Calculated properties

* HfSnS4 (Imma), (110)-oriented surface, 7.7 Å film: PBEsol mean nearest-neighbour distance 2.441 Å, slab thickness between the outermost nuclei 5.896 Å, shortest nearest-neighbor distance 2.400 Å
* NaNbS2 (P63/mmc), (10-10)-oriented surface, 11.8 Å film: PBE mean nearest-neighbour distance 2.550 Å, slab thickness between the outermost nuclei 10.85 Å, shortest nearest-neighbor distance 2.449 Å
* Mg2ZnO3 (Immm), (010)-oriented surface, 4.3 Å film: PBE mean nearest-neighbour distance 2.122 Å, slab thickness between the outermost nuclei 2.300 Å, shortest nearest-neighbor distance 2.110 Å
* BaAgO2, film with its surfaces parallel to the (001) planes, about 9 Å thick (on the ordered crystal's own axes), with Mg for the outermost Ba: PBE mean nearest-neighbour distance 2.080 Å, thickness d from the bottommost to the topmost atom 6.944 Å, substituent–host nearest-neighbor distance in the film 1.928 Å
* Si4C (I-4m2), (100) surface, 5.3 Å film: PBEsol mean nearest-neighbour distance 2.069 Å, slab thickness between the outermost nuclei 4.569 Å, shortest nearest-neighbor distance 1.862 Å
* Zr2Ti2NbN5 (Immm), (010) surface, 8.8 Å film: PBEsol mean nearest-neighbour distance 2.130 Å, slab thickness between the outermost nuclei 6.807 Å, shortest nearest-neighbor distance 2.050 Å
* NiGe, film with its surfaces parallel to the (100) planes, about 8 Å thick, with Si for the outermost Ge: PBE mean nearest-neighbour distance 2.332 Å, thickness d from the bottommost to the topmost atom 6.915 Å, substituent–host nearest-neighbor distance in the film 2.302 Å
* 2H-WTe2 (P63/mmc), two-dimensional (2D) nanosheet, 3 layers: rev-vdW-DF2 mean nearest-neighbour distance 2.742 Å, thickness d from the bottommost to the topmost atom 17.78 Å, mean spacing of neighbouring layers 7.068 Å
* NiAs-type PtBi (P63/mmc), (11-20) surface, 6.5 Å film: PBEsol mean nearest-neighbour distance 2.764 Å, slab thickness between the outermost nuclei 4.367 Å, shortest nearest-neighbor distance 2.738 Å
* RuCo5 (P2/m), (001)-oriented surface, 18.6 Å film: PBE mean nearest-neighbour distance 2.485 Å, slab thickness between the outermost nuclei 16.57 Å, shortest nearest-neighbor distance 2.461 Å
* RuIr (P-6m2), (11-20)-oriented surface, 6.8 Å film: PBEsol mean nearest-neighbour distance 2.578 Å, slab thickness between the outermost nuclei 5.156 Å, shortest nearest-neighbor distance 2.574 Å
* AlGa2N3 (P-3m1), (10-10)-oriented surface, 10.3 Å film: PBE mean nearest-neighbour distance 1.980 Å, slab thickness between the outermost nuclei 9.088 Å, shortest nearest-neighbor distance 1.844 Å
* In3PAsSb (Imm2), (100)-oriented surface, 8.7 Å film: r2SCAN mean nearest-neighbour distance 2.621 Å, slab thickness between the outermost nuclei 7.222 Å, shortest nearest-neighbor distance 2.532 Å
* Rh, (110) film, about 8 Å thick, with Ni for the outermost Rh: PBEsol mean nearest-neighbour distance 2.479 Å, thickness d from the bottommost to the topmost atom 6.208 Å, substituent–host nearest-neighbor distance in the film 2.446 Å
* PbSnO2 (Pmm2), two-dimensional (2D) nanosheet, 2 layers: rVV10 mean nearest-neighbour distance 2.267 Å, thickness d from the bottommost to the topmost atom 7.566 Å, mean spacing of neighbouring layers 5.079 Å
* rocksalt HfC, (001)-oriented surface, 4.7 Å film: PBE mean nearest-neighbour distance 2.220 Å, slab thickness between the outermost nuclei 2.249 Å, shortest nearest-neighbor distance 2.220 Å
* VN (P63mc), (11-20) surface, 4.5 Å film: PBEsol mean nearest-neighbour distance 1.842 Å, slab thickness between the outermost nuclei 3.086 Å, shortest nearest-neighbor distance 1.826 Å
* AuAlGa (F-43m), (110)-oriented surface, 4.3 Å film: PBEsol mean nearest-neighbour distance 2.602 Å, slab thickness between the outermost nuclei 2.357 Å, shortest nearest-neighbor distance 2.574 Å
* Pt2GeSi (P21/m), (010)-oriented surface, 5.5 Å film: PBEsol mean nearest-neighbour distance 2.409 Å, slab thickness between the outermost nuclei 3.819 Å, shortest nearest-neighbor distance 2.361 Å
* NiAl3 (R-3m), (11-20) surface, 5.6 Å film: PBEsol mean nearest-neighbour distance 2.469 Å, slab thickness between the outermost nuclei 4.320 Å, shortest nearest-neighbor distance 2.318 Å
* bcc Fe (Im-3m), (111) surface, 8.9 Å film: PBEsol mean nearest-neighbour distance 2.355 Å, slab thickness between the outermost nuclei 7.862 Å, shortest nearest-neighbor distance 2.318 Å
* TaWMo, film with its surfaces parallel to the (010) planes, about 14 Å thick (on the ordered crystal's own axes), with Re for the outermost Mo: PBE mean nearest-neighbour distance 2.705 Å, thickness d from the bottommost to the topmost atom 11.19 Å, substituent–host nearest-neighbor distance in the film 2.670 Å
* Ga2Te2ClI (P2/m), sheet, 4 layers: PBE+D3(BJ) mean nearest-neighbour distance 2.485 Å, thickness d from the bottommost to the topmost atom 28.61 Å, mean spacing of neighbouring layers 7.576 Å
* TiCuAl2 (Pmn21), (100)-oriented surface, 6.2 Å film: PBEsol mean nearest-neighbour distance 2.560 Å, slab thickness between the outermost nuclei 4.498 Å, shortest nearest-neighbor distance 2.423 Å